Computed values

Formula & Symmetry & Functional & Theoretical band gap [eV] \\
\hline
Ti2LaKO6 & C2/m, monoclinic & DD-RSH-CAM & 7.1 \\